DFT results

## Ga2AlN3 [#8], Cm order with 39% unlike pairs
PBEsol results
volume: 11 Å³ per atom

## ScNi6Bi [#123]
SevenNet-l3i5 (machine-learned potential) results
shear modulus (Hill average): 49.69 GPa
Young's modulus (Hill average): 134.0 GPa
elastic constant C11: 218.7 GPa
elastic constant C12: 102.3 GPa
elastic constant C13: 122.4 GPa
elastic constant C33: 194.3 GPa

## Cu4Zn3 [#71]
PBEsol results
bulk modulus: 141 GPa

## InSb2Se4 [#8], R3m order
r²SCAN+D3(BJ) results
density of states within about 0.4 eV of the Fermi level: 0.371 states/eV per atom
energy relative to the C2/m order with 40% unlike pairs: 15.70 meV/atom

## ordered Mo0.375W0.625 [#229]
r2SCAN results
density of states within about 0.2 eV of the Fermi level: 0.476 states/eV per atom

## BaV5O8 [#83], on the lattice of BaNb5O8
r2SCAN results
density of states within about 0.4 eV of the Fermi level: 0.313 states/eV per atom

## TlGaO2 [#46]
r²SCANh results
theoretical band gap: 3.4 eV

## AuCuBr6 [P3]
mBEEF results
remark: doubtful: it includes the strain energy of another functional's geometry
energy relative to the R-3 order: 18.47 meV/atom

## FeCoAl [#107]
PBEsol results
magnetic moment: 1.1 μB per atom

## SiCl4 [#217], at 2 GPa
MN15-L results
electron effective mass: 0.50 electron masses

## Fe3In [Pm-3n]
PET-OMat-S (machine-learned potential) results
formation energy: 0.2 eV per atom

## C3H8ClNO4 [P21/c], at 1 GPa
PBEsol+D3(BJ) results
theoretical smallest direct gap: 6.518 eV

## Mn3NbAg8 [#156], at 10 GPa
PBEsol results
density of states within about 0.4 eV of the Fermi level: 0.756 states/eV per atom
spin polarisation near the Fermi level: -43.94 %
largest spin moment on one atom: 3.913 μB

## Cu2CdSe4 [#88]
SevenNet-l3i5 (machine-learned potential) results
remark: doubtful: it relaxed to a cell whose proportions differ from the given one's by over 8%
elastic constant C44: 2.62 GPa
Poisson's ratio (Hill average): 0.424
longitudinal speed of sound in a polycrystal: 3.014 km/s
transverse speed of sound in a polycrystal: 1.097 km/s
elastic Debye temperature: 132.3 K

## ordered Zr0.75Ti0.25Se2 [#166], at 1 GPa
r²SCAN+D3(BJ) results
volume: 25 Å³ per atom

## AgNaIn2S4 [#121]
GW (G0W0@r²SCAN) results
theoretical band gap: 2.2 eV